DFT results

Formula, Theory, Single-crystal elastic constant C44 [GPa], Maximum local spin moment [μB], Hill-averaged Poisson ratio
L12 PdFe₃, PBE, 54.07, 2.714, 0.439